Calculated properties

dimerized Si(100) slab (2×1 reconstruction, one terminal H per dimer atom), band of the rock of CH3 bonded to C (mixed with the rock of CH2 bonded to two C; rock of CH2 bonded to C and Si; the 3rd highest in wavenumber of 3 such; one mode per cell) at the reacting site after the step Si-H* + Si(nPr)Cl3 → Si-Si(nPr)Cl2* + HCl, slab model with a cell area of 1.2 nm²; GGA-PBEsol (remark: not checked against measurements; the product may have lower forms; rough, from few k-points); IR intensity per cell summed over both in-plane directions 9.5 km/mol
amorphous SiO2 surface carrying 4.1 × 10¹⁴ OH/cm², band of the Si-H stretch of SiH3 bonded to O (the higher in wavenumber of 2 such; 2 modes per cell) at the reacting site after the step O-H* + SiH3(NiPr2) → O-SiH3* + HNiPr2, slab model with a cell area of 1.5 nm²; rev-vdW-DF2 (remark: not checked against measurements; one small patch, and a learned potential made the glass; the product may have lower forms); absolute IR intensity A per cell (E-field perpendicular to the surface) 57 km/mol
β-Si3N4(0001) with 6.0 NH2/nm² and 6.0 NH/nm², band of the Si-N stretch of NH2 bonded to Si (mixed with the motion of the slab's own bonds; 3 modes per cell) at the reacting site before the step N-H* + Hf(OMe)4 → N-Hf(OMe)3* + MeOH, slab model with a cell area of 1.5 nm²; GGA-PBEsol (remark: not checked against measurements; rough, from few k-points); IR intensity per cell summed over both in-plane directions 240 km/mol
hydroxylated α-Al2O3(0001), with 15.3 bridging OH per nm², band of the antisymmetric deformation of CH3 bonded to N (mixed with the antisymmetric deformation of CH3 bonded to Si; 4 modes per cell) at the reacting site after the step O-H* + SiMe2(NMe2)2 → O-SiMe2(NMe2)* + HNMe2, 1.4 nm² cell; GGA-PBEsol (remark: not checked against measurements; the product may have lower forms); absolute IR intensity A per cell (E-field perpendicular to the surface) 15 km/mol
hydroxylated monoclinic HfO2(-111), with 2.3 terminal OH and 2.3 bridging OH per nm², band of the skeletal bend at C bonded to C and two O (mixed with the skeletal bend at C bonded to C and three F; the lower in wavenumber of 2 such; one mode per cell) at the reacting site after the step OH* + CF3COOH → O2CCF3* + H2O, 1.3 nm² cell; rev-vdW-DF2 (remark: not checked against measurements; the product may have lower forms); absolute IR intensity A per cell (E-field perpendicular to the surface) 1.2 km/mol
fully passivated Ge(100)-2×1 with one OH on each dimer atom along one side of the row and one H on each along the other, band of the O-H stretch of OH bonded to Ge (one mode per cell) at the reacting site after the step O-H* + SiMe3(NMe2) → O-SiMe3* + HNMe2, slab model with a cell area of 1.3 nm²; GGA-PBEsol (remark: not checked against measurements; the product may have lower forms); absolute IR intensity A per cell (E-field perpendicular to the surface) 21 km/mol
hydroxyl-bearing (111) face of In2O3 (bixbyite structure) with 3.4 OH per nm² in bridging sites, band of the bend of OH bonded to three In (the higher in wavenumber of 2 such; one mode per cell) at the reacting site after the step O-H* + MoO2Cl2 → O-MoO2Cl* + HCl, slab model with a cell area of 1.8 nm²; r2SCAN+rVV10 (remark: not checked against measurements; the product may have lower forms); absolute IR intensity A per cell (E-field perpendicular to the surface) 0.0 km/mol
otherwise H-terminated Si0.25Ge0.75(001)-(2×1), band of the umbrella of GeH3 bonded to Si (2 modes per cell) at the reacting site after the step Ge2H6(g) → GeH3* + GeH3* (at the two atoms of one dimer (bare Si and bare Si)), slab model with a cell area of 2.5 nm²; rev-vdW-DF2 (remark: not checked against measurements; the product may have lower forms); absolute IR intensity A per cell (E-field perpendicular to the surface) 140 km/mol